DFT results

r²SCAN gives MnOsSi4 (P4/mmm) a lattice constant a of 2.836 Å, a lattice constant c of 10.24 Å, a density of 7.208 g/cm³, a mean distance to the nearest neighbour of 2.373 Å and a mean distance from Os to its 8 nearest neighbours of 2.495 Å.

vdW-DF-cx predicts that La2Ir3Ge (R-3m) has a density of states within about 0.2 eV of the Fermi level of 0.600 states/eV per atom.

GGA-PBEsol predicts that Ge2NbSn (Pmc21) (remark: without LO-TO splitting) has a top optical phonon of 261 cm⁻¹.

WC gives CGePb2 (Fmm2) a density of states within about 0.2 eV of the Fermi level of 0.343 states/eV per atom and a mean Fermi velocity of 7.204 10⁵ m/s.

PET-OMat-S (machine-learned potential) predicts that AsAuBa2 (R3m) has a shear modulus (Hill average) of 11.29 GPa, a Young's modulus (Hill average) of 29.06 GPa, an energy relative to the Fm-3m structure of 39.30 meV/atom, a Poisson's ratio (Hill average) of 0.286, a longitudinal speed of sound in a polycrystal of 2.561 km/s and a transverse speed of sound in a polycrystal of 1.401 km/s.

SevenNet-0 (machine-learned potential) gives LaY4Cu (P4/mmm) a shear modulus (Hill average) of 8.59 GPa, a Young's modulus (Hill average) of 24.12 GPa, an elastic constant C11 of 60.07 GPa, an elastic constant C12 of 38.13 GPa, an elastic constant C13 of 33.78 GPa and an elastic constant C33 of 51.08 GPa.

MACE-MPA-0+D3(BJ) (machine-learned potential) predicts that Ca2Se3Sr (P-3m1) (remark: without LO-TO splitting) has a top optical phonon of 254 cm⁻¹.

HSE gives AuAg5 (P-62m) (remark: doubtful: it includes the strain energy of another functional's geometry) an energy of formation of -0.02 eV per atom.

RS-DDH gives At2Mg (P42/nmc) a computed smallest direct gap of 3.893 eV.

r²SCAN gives Y4In2O9 (Cm) (remark: doubtful) a hole mass (harmonic mean over directions) of 2.155 m_e.

r²SCAN predicts that PbSc3 (P63/mmc) has a density of states within about 0.2 eV of the Fermi level of 1.784 states/eV per atom.

HSE predicts that CN4Si3 (Pm) has a computed band gap of 1.97 eV.

DFT-LDA predicts that NbReS3Se (P3m1) has a density of states within about 0.2 eV of the Fermi level of 0.723 states/eV per atom.

HSE predicts that ZnCdCl4 (P2221) has a computed band gap of 4.97 eV.

HSE gives Al3Cu (P4/nmm) (in the AgAl3 lattice) (remark: doubtful: differences from other cells or methods may come from unequal k-meshes, smearings or other settings) a density of states within about 0.2 eV of the Fermi level of 0.297 states/eV per atom.

HSE12s gives Sc2Ni2Te (P-6m2) (on the lattice of Y2Ni2Te) a largest spin moment on one atom of 0.891 μB.